β-gallia (C2/m), Ga-site Li, Ga site with CN = 4, q = +1, Cs defect geometry
functional: HSE06 at r²SCAN's lattice
remark: the ground state's spin is unsure
mean Li–O distance (defect Li to 3 O neighbours): 1.878 angstrom